[r2SCAN] Sr3Co3N5 (space group P-1): elastic stiffness constant C44 = 57.5 GPa, elastic stiffness constant C55 = 47.0 GPa, elastic stiffness constant C66 = 50.3 GPa, elastic stiffness constant C14 = -9.1 GPa, elastic stiffness constant C15 = 6.8 GPa, elastic stiffness constant C16 = 1.0 GPa
[r2SCAN] Ag3F7Mg (space group C2/m, #12): bulk modulus divided by modulus of rigidity = 3.05, longitudinal wave velocity = 4.04 km/s, shear wave velocity = 1.93 km/s, average elastic wave velocity vm = 2.17 km/s, TD = 272 K, minimum lattice contribution to the thermal conductivity = 0.78 W m⁻¹ K⁻¹
[r²SCAN+rVV10] AsLa4PTe2 (space group P2/m, #10): 5d-projected local density of states at the Fermi level per eV per lanthanum atom = 0.67, 4f-projected local density of states at the Fermi level per eV per lanthanum atom = 0.096, 4s-projected local density of states at the Fermi level per eV per arsenic atom = 0.002, 4p-projected local density of states at the Fermi level per eV per arsenic atom = 0.066, 3p-projected local density of states at the Fermi level per eV per phosphorus atom = 0.055, 5s-projected local density of states at the Fermi level per eV per tellurium atom = 0.002
[r²SCAN+U+rVV10] Br8Na6Ti (space group R-3m, #166): electron occupation of the 3d subshell per titanium atom = 2.6, Ti 3d-band center vs. VBM (occupied states) = -1.03 eV, electron occupation of the 4p subshell per bromine atom = 5.7, Br 4p-band center vs. VBM (occupied states) = -3.35 eV